Calculated properties

With LDA, we obtain for Cs2RbTaO8 in #121 (+3% biaxial strain in (001), no Poisson relaxation) an average distance from each atom to its closest neighbor of 1.866 Å, a distance from cesium to the closest atom in its first coordination shell of 2.952 Å and a d_max from Cs to its first coordination shell of 3.410 Å.

With rev-vdW-DF2, we obtain for GaBN2 in #189 a m_e* of 0.40 mₑ.